DFT results

TiSe (10-10)/rock-salt NbN (100), coincidence cell 2 / r²SCAN+rVV10 / work of separation 0.860 J/m² / shortest distance across 2.76 Å / contact potential 0.811 eV
Pnma Sb2S3(100) on Fm-3m CaF2(110) / r²SCAN+rVV10 with HSE06 band edges / valence offset (film less substrate) 3.65 eV / conduction offset (film less substrate) -4.06 eV